Computed values

Task: estimate the DFT (r2SCAN) result for BaGaSi (space group P-6m2).
Answer: single-crystal elastic constant C11 124 GPa, single-crystal elastic constant C12 26.5 GPa, single-crystal elastic constant C13 24.0 GPa, single-crystal elastic constant C33 93.0 GPa and single-crystal elastic constant C44 40.6 GPa

Task: estimate the DFT (r2SCAN) result for cubic Ca3MgGa (space group Pm-3m, #221).
Answer: L* 76, CIELAB a* 11, color parameter b* 3 and CIELAB chroma C* 11

Task: estimate the DFT (r2SCAN) result for monoclinic ordered BaMg0.5Zn0.5Ag3 (space group C2/m, #12).
Answer: bare plasma frequency ωpl 3.41 eV, r.m.s. Fermi speed 4.74 ×10⁵ m/s, resistivity–mean free path product (ρλ) 21.5 ×10⁻¹⁶ Ω m², ħω_p,min 3.10 eV, maximum plasma energy ħω_p 3.62 eV and resistivity–mean free path product along the best axis 19.3 ×10⁻¹⁶ Ω m²

Q: What does DFT (r2SCAN) give for trigonal ordered Cs0.5RbK0.5TeO3 (space group P321, #150)?
A: The EFG Vzz (Te) is -37.3 ×10²¹ V/m², the η of the EFG at Te is 0.00, the EFG Vzz (O) is 10.7 ×10²¹ V/m², the η of the EFG at O is 0.15, the magnitude of CQ(O) is 6.61 MHz and the O NQR frequency ν_NQR (highest line) is 1.97 MHz.

Q: What does DFT (r2SCAN) give for monoclinic Hf3Zr2Si4 (space group P2_1/c, #14)?
A: The average Bader volume of Hf is 14.6 Å3, the average Bader volume of Zr is 15.7 Å3 and the average Bader volume of Si is 21.6 Å3.

Q: What does DFT (r2SCAN) give for orthorhombic Pd3In2As (space group Cmcm, #63)?
A: The imaginary part of the dielectric constant due to interband transitions at 0.5 eV is 85, the imaginary part of the dielectric constant due to interband transitions at 0.75 eV is 61, the imaginary part of the dielectric constant due to interband transitions at 1 eV is 39, the imaginary part of the dielectric constant due to interband transitions at 1.25 eV is 28, the imaginary part of the dielectric constant due to interband transitions at 1.5 eV is 22 and the imaginary part of the dielectric constant due to interband transitions at 2 eV is 14.

Q: What does r2SCAN+rVV10 give for tetragonal Rb3Mg2Cl7 (space group I4/mmm, #139)?
A: The average Bader volume of Rb is 27.4 Å3, the average Bader volume of Mg is 5.4 Å3 and the average Bader volume of Cl is 31.7 Å3.

Task: estimate the hybrid DFT (HSE06) result for monoclinic K6Cd2O5 (space group Cm, #8).
Answer: calculated Eg 2.44 eV

Task: estimate the r2SCAN+rVV10 result for CsRuBr6 (space group F-43m).
Answer: η of the EFG at Br 0.10, magnitude of CQ(Br) 310 MHz and Br NQR frequency ν_NQR (highest line) 155 MHz

Task: estimate the DFT (r2SCAN) result for monoclinic Cu2In2Sn (space group C2/c, #15).
Answer: average Cu Bader charge -0.32 e, average In Bader charge 0.23 e and average Sn Bader charge 0.18 e

Q: What does r2SCAN+rVV10 give for orthorhombic Rb2PdI2Cl2 (space group Pmm2, #25)?
A: The conduction-band effective mass along b is 0.50 m0, the electron effective mass me* along the c direction is 0.65 m0 and the effective mass of electrons along the crystallographic a axis is 6.1 m0.

Task: estimate the r2SCAN+rVV10 result for orthorhombic CsTlCu2I4 (space group I222, #23).
Answer: hull distance 100 meV/atom, E_coh per atom 2.79 eV/atom, crystallographic density Dx 5.18 g/cm3 and heat of formation with spin-orbit effects included -0.603 eV/atom